r2SCAN+rVV10 run on CHF3 adsorbed on bare α-Al2O3(0001), coverage 0.73 per nm², intact finished: shortest F-Al bond length between adsorbate and surface = 1.94 Å, largest adsorption-induced change in C-F bond length = 0.118 Å, largest adsorption-induced change in C-H bond length = 0.002 Å
rev-vdW-DF2 run on SiMe3F adsorbed on bare NiAl(110), associative (non-dissociative) adsorption at 1.08 nm⁻² finished: shortest F-Al bond length between adsorbate and surface = 2.15 Å
r2SCAN+rVV10 run on adsorbed atomic F on AlN(10-10) with all top Al sites OH-terminated and all top N sites H-terminated (one per site), coverage of 1.08 × 10¹⁴ cm⁻² (remark: the surface is metastable, as it has a lower form; a bond of the surface opens) finished: shortest F-Al bond length between adsorbate and surface = 1.75 Å, minimum H-bond length, surface O-H···F (H···acceptor distance) = 2.06 Å